r²SCAN molecular dynamics predicts that the recoil ejection of O from the surface of surface obtained by adding 14.2 O atoms per nm² to bare W(110) (topmost O, bonded to 3 W atoms of the slab, initial velocity along the outward normal, 0.85 nm² supercell, T = 0 K) (remark: not checked against measurements) has an outward E_kin of O after escape (estimate for 7.217 eV recoil) of 0.24 eV and an outward E_kin of O after escape (estimate for 9.764 eV recoil) of 2.84 eV.